compound  space group  case  method  result
Cr₃Mn₂Ta  Amm2, no. 38  -  HSE06  electronic DOS in a window of about ±0.4 eV centered on the Fermi energy 0.582 states/eV per atom
(100)-oriented AuNbHf surface  P4/nmm, no. 129  5.1 Å thin film  MS0  work function φ 3.72 eV
MoWGe₄  -  (110)-oriented film, around 9 angstroms thick, outermost molybdenum swapped out for tantalum  optB88-vdW  electronic DOS in a window of about ±0.2 eV centered on the Fermi energy 0.679 states/eV per atom
NaO (disodium peroxide)  Immm, no. 71  (100)-oriented surface, 12.5 Å thin film  HSEsol  CBM depth below vacuum 0.97 eV